Simulation summary

Formula & Functional & r_Ru–S (new bond in product 1) [angstrom] & MBO(Ru–S) for the new bond in the first product & Hirshfeld partial charge on the Ru atom of the first product [e] & new H–C bond length in the second product [angstrom] & MBO of the newly formed H–C bond in product 2 \\
\hline
gas-phase reaction of dicarbonyl(cyclopentadienyl)ethylruthenium with CH$_{3}$SH to form Ru(C$_{2}$H$_{5}$)(CH$_{3}$S)(CO)$_{2}$ and cyclopentadiene & ωB97X-D3(BJ) & 2.29 & 1.01 & 0.29 & 1.11 & 0.92 \\